Within DFT-r2SCAN, Si on N's site next to Ti on Si's site in β-Si3N4 [P63/m] (charge +3, Cs symmetry, local vibrational mode: the highest of 4, mainly a stretch of N-Si) (remark: may lie within the host's longitudinal optical band) is found to have a harmonic wavenumber of 1139 cm-1 and a harmonic wavenumber (³⁰Si in place of ²⁸Si at the defect's Si) of 1135 cm-1.
The band of the symmetric Ge-Si stretch of Si bonded to two Cl and two Ge (mixed with the symmetric Si-Cl stretch of Cl bonded to Si; motion of the slab's own bonds; one mode per cell) at the reacting site after the step SiCl2(g) → SiCl2* (at the two atoms of one dimer (bare Ge and bare Ge)) on H/Si(001)-(2×1) (fully covered apart from the reacting sites) (lateral cell size 2.4 nm²) was studied in rev-vdW-DF2 (remark: the product may have lower forms; less sure, as it couples to atoms that were held), where its harmonic wavenumber equals 285 cm-1.
Sb on Ge's site next to interstitial H in diamond-cubic Ge [Fd-3m] (at the measured lattice, charge 0, C3v symmetry, local vibrational mode: the highest of 2, mainly a stretch of Ge-H) was studied in DFT-HSE06 (remark: the cell may be too small), where its harmonic wavenumber (64-site cell, one k-point) equals 1726 cm-1.
Within PBEsol at r²SCAN's lattice, H at an interstitial site in α-quartz SiO2 [P3_221] (charge -1, C1 symmetry, local vibrational mode: the highest of 3, mainly a stretch of Si-H) is found to have a harmonic wavenumber of 1978 cm-1.